DFT-PBEsol run on CuPd₂Sc₃(101̄0) surface (P3̄m1), 4.0 Å film finished: electronic density of states near the Fermi level (within about 0.2 eV) = 0.984 states/eV per atom
r²SCAN+SOC run on CdSn4Te5 (I4/mmm) finished: electronic density of states near the Fermi level (within about 0.2 eV) = 0.101 states/eV per atom